Calculated properties

When Fe6BSi2 in P-62m is calculated with PBEsol+DMFT, the max. long-lived d moment (PM state) is 1.529 Bohr magnetons, the largest unscreened (instantaneous) d-shell local moment is 2.143 Bohr magnetons and the ratio of the quasiparticle effective mass to the band mass is 3.478.

When Mn3Co4Si in I4/mmm is calculated with DFT-LDA, the mean atomic volume is 11 Å^3/atom.

We ran AM05 on Ag12In3Au in Fmm2 (remark: doubtful: it includes the strain energy of another functional's geometry) and found that its E_f is -0.1 eV atom⁻¹.

When ZnAlSbS in R3m is calculated with DFT (r2SCAN), the E_f is -0.5 eV atom⁻¹.

We ran BLYP on cubic NbC and found that its N(E) within ~0.2 eV of E_F is 0.400 states/eV per atom and its Fermi velocity averaged over the Fermi surface is 7.490 10⁵ m/s.

We ran hybrid DFT (HSE06) on La2Ni4P3 in I-4m2 and found that its bulk modulus is 135 GPa.

When MnIr2Sn in Fm-3m (on the lattice of MnIr2Ga) is calculated with DFT (r2SCAN), the N(E) within ~0.2 eV of E_F is 0.242 states/eV per atom, the Fermi velocity averaged over the Fermi surface is 6.243 10⁵ m/s, the spin polarisation near the Fermi level is 95.95 %, the elastic modulus C11 is 359.5 GPa, the elastic modulus C12 is 389.8 GPa and the elastic modulus C44 is 188.9 GPa.

We ran DFT (PBEsol) on BeZnSi2P4 in Fmm2 and found that its total-energy difference E − E(ordered I-4) is 15.83 meV per atom.